DFT results

* monoclinic HfO2 in P21/c, Al on Hf's site next to Nb on Hf's site, charge +1, spin 1/2, about C1 symmetry, nucleus: Nb with 7 O at 1.94 to 2.27 Å, part of the defect, 4.04 Å from the atom with the most spin: PBEsol on HSE06 geometries (remark: a lower, rearranged state exists) N↑ − N↓ in the atom's Voronoi cell -0.001 electrons